Simulation summary

r2SCAN gives GaN (space group P6_3mc) doped with 6.1×10²⁰ cm⁻³ of Sn replacing 1.39% of the N atoms (periodically repeated neutral dopants, lattice constants fixed at the undoped r2SCAN values, no SOC) (remark: not checked against measurements) a calculated lowest min.-spin in-gap IB mean energy, E − E_VBM of 1.30 eV, a calculated E_min(IB, minority spin) − E_VBM for the lowest in-gap impurity band of 1.25 eV, a calculated top of the lowest minority-spin impurity band in the gap above the valence band edge of 1.32 eV, an electron filling of the lowest-energy minority-spin impurity band in the bandgap of 100 %, a Sn character of the lowest minority spin in-gap impurity band of 33 % and a projected weight on the tin dopant's neighbours of the lowest minority-spin impurity band in the band gap of 23 %.
HSE06 on r2SCAN geometries gives diamond (Fd-3m) with In on 1.56% of the C sites (2.8×10²¹ cm⁻³) (periodic array of neutral dopants, at the undoped r2SCAN lattice, no spin-orbit coupling) (remark: not checked against measurements; the valence band edge is ill-defined) a calculated lowest min.-spin in-gap IB mean energy, E − E_VBM of 0.76 eV, a calculated E_min(IB, minority spin) − E_VBM for the lowest in-gap impurity band of 0.47 eV, a calculated top of the lowest minority-spin impurity band in the gap above the valence band edge of 1.54 eV, an electron filling of the lowest-energy minority-spin impurity band in the bandgap of 96 %, an In character of the lowest minority spin in-gap impurity band of 28 % and a projected weight on the indium dopant's neighbours of the lowest minority-spin impurity band in the band gap of 38 %.